DFT results

LuLiTe2 in No. 164; r²SCAN; mean clamped-ion dielectric constant: 7.739; n_avg (long-wavelength limit, mean over directions): 2.782
HfO in No. 189; optB88-vdW; computed electronic band gap: 0.0 eV
BiSr2SbO6 in No. 148; LDA; formation energy from the elements: -2.4 eV per atom
AgInSe2 in R-3m, -0.75% uniaxial strain along [1-100]; HSE06; strain energy: 0.240 meV per atom; uniaxial stress (tension positive): -0.577 GPa
Na2FrAsTe4 in No. 121; M06-SX; computed electronic band gap: 1.4 eV
Sr3Al2As4 in C2/c, at 0.5 GPa; r²SCAN; lowest ω_opt(Γ) (< 0 if imaginary): 57.56 cm-1; mean clamped-ion dielectric constant: 7.997; n_avg (long-wavelength limit, mean over directions): 2.828
Al3InP3Sb in No. 38; M05-2X; computed electronic band gap: 2.5 eV
RhPt2Zn in Cmmm, -1.5% biaxial strain in the (001) plane; r2SCAN+SOC (remark: doubtful); strain energy: 9.136 meV per atom
Sr2NF in No. 227; HSE06; V/N: 19 Å^3/atom
Al2RbKS4 in No. 6; HISS+SOC; computed minimum direct energy gap: 4.897 eV
PdAuSb in No. 198; HSE06; computed electronic band gap: 0.0 eV
Ru2MoNb3 in No. 65, biaxially strained by +1.5% in the (001) plane; LAK; D(E) averaged from about 0.2 eV below to about 0.2 eV above E_F: 0.616 states/eV per atom
SnLiCsBr4Cl2 in No. 5; rev-vdW-DF2 (remark: doubtful); hole effective mass (harmonic mean over directions): 3.962 m0
Pt3S2Se4 in No. 156; rev-vdW-DF2; formation energy from the elements: -0.4 eV per atom
Ga2S2Te in No. 109, biaxially strained by -0.75% in the (110) plane; GGA-PBEsol (remark: without LO-TO splitting); highest optical phonon frequency at Γ: 380 cm-1
ZrNbBi in I4/mmm; r²SCAN; calculated density: 9.681 g cm⁻³; mean nearest-neighbour (NN) spacing: 3.001 Å; a: 4.238 Å; unit-cell parameter c: 15.02 Å; average Bi-site bond length (9 nearest neighbors): 3.009 Å